In experiments on Pt2Si (I4/mmm), the density is 15.196 g/cm³ (α, ZrH2 type, at 34 at.% Si, X-ray density). We ran DFT-r2SCAN on tetragonal Pt2Si and found that its density is 14.99 g/cm³, its cohesive energy is 6.11 eV/atom and its states at Fermi level is 0.23 per eV per atom.
Experimentally, ScBO3 (R-3c) has a density of 3.45 g/cm³ (calcite type). When calcite-type ScBO3 in R-3c is calculated with DFT-r2SCAN, the density is 3.44 g/cm³, the energy above competing phases is -18 meV/atom and the cohesive energy is 7.02 eV/atom.
When rhombohedral K4CdP2 in R-3m is calculated with r²SCAN+rVV10, the density is 2.22 g/cm³, the energy above competing phases is -46 meV/atom and the cohesive energy is 2.19 eV/atom.
When TaH2 in Fm-3m is calculated with DFT-r2SCAN, the density is 13.24 g/cm³, the energy above competing phases is 45 meV/atom, the cohesive energy is 4.32 eV/atom and the states at Fermi level is 0.34 per eV per atom.
We ran DFT-r2SCAN on cubic K3AlF6 in Fm-3m and found that its density is 2.75 g/cm³, its energy above competing phases is 18 meV/atom and its cohesive energy is 4.56 eV/atom.
When rhombohedral Ca2BiI in R-3m is calculated with r²SCAN+rVV10, the density is 4.92 g/cm³, the energy above competing phases is 25 meV/atom and the cohesive energy is 3.46 eV/atom.
When orthorhombic KSc2F7 in Cmmm is calculated with DFT-r2SCAN, the density is 3.12 g/cm³, the energy above competing phases is -23 meV/atom and the cohesive energy is 5.57 eV/atom.
We ran r²SCAN+rVV10 on rhombohedral Ba2SbI in R-3m and found that its density is 4.81 g/cm³, its energy above competing phases is -26 meV/atom and its cohesive energy is 3.85 eV/atom.
When NaCuTe in P4/nmm is calculated with DFT-r2SCAN, the density is 5.29 g/cm³, the energy above competing phases is 31 meV/atom and the cohesive energy is 3.00 eV/atom.
We ran DFT-r2SCAN on tetragonal NaZnSb in P4/nmm and found that its density is 4.80 g/cm³, its energy above competing phases is 9 meV/atom and its cohesive energy is 2.11 eV/atom.
Measurements on LiZnSb (GaGeLi type, P63mc) find a density of 5.222 g/cm³. When half-Heusler LiZnSb is calculated with r²SCAN+rVV10, the density is 5.35 g/cm³ and the cohesive energy is 2.47 eV/atom.
When orthorhombic CsCu2TaSe4 in Ama2 is calculated with r²SCAN+rVV10, the density is 5.79 g/cm³ and the cohesive energy is 4.41 eV/atom.
Experiment gives ZrBeSi (P63/mmc) a density of 4.95 g/cm³ (filled NiAs type, X-ray diffraction). We ran DFT-r2SCAN on hexagonal ZrBeSi in P63/mmc and found that its density is 4.89 g/cm³, its energy above competing phases is -106 meV/atom, its cohesive energy is 5.50 eV/atom and its states at Fermi level is 0.14 per eV per atom.
Experimentally, Nb3Sn (Pm-3n) has a density of 8.95 g/cm³ (Cr3Si type). We ran DFT-PBEsol on A15 Nb3Sn and found that its density is 9.08 g/cm³ and its states at Fermi level is 1.86 per eV per atom.
When monoclinic Sr2TaN3 in C2/c is calculated with r²SCAN+rVV10, the density is 6.29 g/cm³, the energy above competing phases is -141 meV/atom and the cohesive energy is 5.84 eV/atom.
We ran DFT-r2SCAN on tetragonal PtHg in P4/mmm and found that its density is 18.65 g/cm³, its energy above competing phases is 84 meV/atom, its cohesive energy is 3.07 eV/atom and its states at Fermi level is 0.25 per eV per atom.
When tetragonal YOI in P4/nmm is calculated with r²SCAN+D4, the density is 5.36 g/cm³ and the energy above competing phases is -113 meV/atom.
When trigonal Li3LaAs2 in P-3m1 is calculated with DFT-r2SCAN, the density is 4.45 g/cm³, the energy above competing phases is -19 meV/atom and the cohesive energy is 3.58 eV/atom.
When KCaP in P4/nmm is calculated with DFT-r2SCAN, the density is 1.95 g/cm³, the energy above competing phases is -71 meV/atom and the cohesive energy is 3.08 eV/atom.
When antiperovskite Ce3AlN in Pm-3m is calculated with DFT-r2SCAN, the density is 6.47 g/cm³, the energy above competing phases is -27 meV/atom, the cohesive energy is 4.94 eV/atom and the states at Fermi level is 1.15 per eV per atom.
We ran r²SCAN+rVV10 on elpasolite Cs2NaLuCl6 in Fm-3m (no spin) and found that its density is 3.83 g/cm³ and its cohesive energy is 4.04 eV/atom.
Measurements on Zr2SnC (P63/mmc) find a density of 7.2 g/cm³ (theoretical density from lattice parameters). When Zr2SnC MAX phase in P63/mmc is calculated with DFT-r2SCAN, the density is 7.19 g/cm³, the energy above competing phases is -18 meV/atom, the cohesive energy is 6.44 eV/atom and the states at Fermi level is 0.39 per eV per atom.
When cubic Tl3AlF6 in Fm-3m is calculated with DFT-r2SCAN, the density is 7.21 g/cm³, the energy above competing phases is 24 meV/atom and the cohesive energy is 4.22 eV/atom.
We ran DFT-r2SCAN on CaPtSi in P213 and found that its density is 6.85 g/cm³, its energy above competing phases is -34 meV/atom, its cohesive energy is 5.22 eV/atom and its states at Fermi level is 0.18 per eV per atom.